First-principles data

Pb2HgSn3Se6 [C2/m], -2% uniaxial strain along [010] | PBEsol | elastic strain energy: 1.374 meV atom⁻¹ | uniaxial tensile stress (negative in compression): -0.733 GPa
2H-SiC [P63mc, #186], ε_[11-20] = +1%, uniaxial | GFN1-xTB (tight binding) | elastic strain energy: 1.229 meV atom⁻¹ | uniaxial tensile stress (negative in compression): 3.475 GPa
ordered Sc0.5Al0.5N [I41/amd, #141], (110)-plane biaxial strain: -1.5% | r2SCAN+rVV10 | elastic strain energy: 8.590 meV atom⁻¹ | mean in-plane stress (negative in compression): -9.099 GPa
In2Al2P3Sb [R3m], +2% biaxial strain in the (11-20) plane | r2SCAN+SOC | elastic strain energy: 8.699 meV atom⁻¹ | mean in-plane stress (negative in compression): 2.714 GPa
MgYAu2Cd2 [P-3m1], +1% biaxial strain in the (0001) plane | PET-MAD-S 1.6 (machine-learned potential) | elastic strain energy: 2.392 meV atom⁻¹ | mean in-plane stress (negative in compression): 1.774 GPa
ordered Ga0.75Al0.25N [P3m1, #156], (0001)-plane biaxial strain: +1.2% | GFN1-xTB (tight binding) | elastic strain energy: 2.398 meV atom⁻¹ | mean in-plane stress (negative in compression): 2.423 GPa
cubic HgTe [F-43m, #216], (001)-plane biaxial strain: -3% | MACE-MPA-0 (machine-learned potential) | elastic strain energy: 8.246 meV atom⁻¹ | mean in-plane stress (negative in compression): -1.191 GPa
GaPtNb [F-43m, #216], ε_[001] = +2%, uniaxial | MS-PBEl | elastic strain energy: 2.741 meV atom⁻¹ | uniaxial tensile stress (negative in compression): 2.577 GPa
GeSi5 [I-4m2, #119], ε_[001] = -0.8%, uniaxial | rev-vdW-DF2 | elastic strain energy: 0.488 meV atom⁻¹ | uniaxial tensile stress (negative in compression): -0.916 GPa
epsilon-InAu3, ε_[001] = -2%, uniaxial | r2SCAN (remark: doubtful: the k-mesh, or the interpolation on it, may be too coarse) | elastic strain energy: 1.876 meV atom⁻¹ | uniaxial tensile stress (negative in compression): -1.188 GPa
CaAl2O4 [P21/m], +1.6% biaxial strain in the (001) plane | r2SCAN | elastic strain energy: 6.639 meV atom⁻¹ | mean in-plane stress (negative in compression): 6.284 GPa
wurtzite GaN [P63mc], -1.2% uniaxial strain along [11-20] | GFN1-xTB (tight binding) | elastic strain energy: 0.859 meV atom⁻¹ | uniaxial tensile stress (negative in compression): -1.772 GPa